| crystal | symmetry | system | theory | result |
|---|---|---|---|---|
| cubic indium phosphide | F-43m | substitutional Cu impurity at the In site, defect charge of -2 | DFT (PBEsol) | Cu–P distance to the 4 nearest P neighbors 2.30 Å; stretching force constant between copper and each of its 4 nearest phosphorus atoms 3.6 eV/Å² |
| zinc blende gallium phosphide | - | substitutional Cu impurity at the Ga site, defect charge of -2 | HSE06 hybrid DFT | Cu–P distance to the 4 nearest P neighbors 2.29 Å; stretching force constant between copper and each of its 4 nearest phosphorus atoms 4.1 eV/Å² |
| zinc blende aluminum phosphide | F-43m | Cu at an interstitial site, defect charge of +1 | r2SCAN meta-GGA | Cu–P distance to the 4 nearest P neighbors 2.39 Å; stretching force constant between copper and each of its 4 nearest phosphorus atoms 2.6 eV/Å²; Cu–Al distance to the 6 nearest Al neighbors 2.80 Å; stretching force constant between copper and each of its 6 nearest aluminum atoms 0.9 eV/Å² |